According to r²SCAN, a (111)-oriented Rh2MnGa surface in No. 225 (Mn termination above Rh) has a work function of 3.94 eV.